Calculations on the Re_Ta defect in WC-type TaN (1 in every 18 substituted) with GAM yield a substitution energy of 3.5 eV. With r2SCAN+SOC, we obtain for the Y_La defect (9-fold site) in Pt2La2Ge3 (space group P21/m) (1 in every 8 substituted) (remark: doubtful: it includes the strain energy of another functional's geometry) a substitution energy of 0.5 eV. With PBEsol+D3, we obtain for Se substituting for O (2-fold site) in Ba3CaGe2O8 (space group P-3m1) (1 in 16) (remark: doubtful: it includes the strain energy of another functional's geometry) a substitution energy of 3.1 eV. With PET-OMat-S (machine-learned potential), we obtain for the Ir_Rh defect in Rh2RuYC (space group Cmmm) (1 in every 12 substituted) a substitution energy of 0.3 eV. Calculations on Gd substituting for V (9-fold site) in β-V2O5 (space group P21/m) (1 in 8) with BEEF-vdW (remark: doubtful: it includes the strain energy of another functional's geometry) yield a substitution energy of -0.4 eV. With DFT-r2SCAN, we obtain for the Al_Mo defect in MoNbSi2C4 (space group P3m1) (1 in every 4 substituted) a substitution energy of -1.5 eV. With WC, we obtain for the As_Mg defect in bridgmanite (MgSiO3) (space group Pnma) (1 in every 8 substituted) (remark: doubtful: it includes the strain energy of another functional's geometry) a substitution energy of 7.5 eV. Calculations on the P_Ge defect (site 2 of 9) in Ge9Si5 (space group Cm) (1 in every 27 substituted) with DFT (LDA) (remark: doubtful: it includes the strain energy of another functional's geometry) yield a substitution energy of 0.5 eV. Calculations on the In_Zn defect (14-fold site) in Zn3Ir4Si (space group I4/mmm) (1 in every 12 substituted) with SOGGA (remark: doubtful: it includes the strain energy of another functional's geometry) yield a substitution energy of 0.4 eV. With PET-OMat-S (machine-learned potential), we obtain for the Mo_Cr defect in Cr2La2C3 (space group C2/m) (1 in every 8 substituted) a substitution energy of 0.2 eV. Calculations on the Bi_Ta defect (site 2 of 2) in MoWTa2N4 (space group P2/m) (1 in every 8 substituted) with MS-B86bl (remark: doubtful: it includes the strain energy of another functional's geometry) yield a substitution energy of 7.0 eV. Calculations on the Se_As defect (site 3 of 3) in Al6P2As3Sb (space group P3m1) (1 in every 12 substituted) with r2SCAN+D4 yield a substitution energy of 0.7 eV.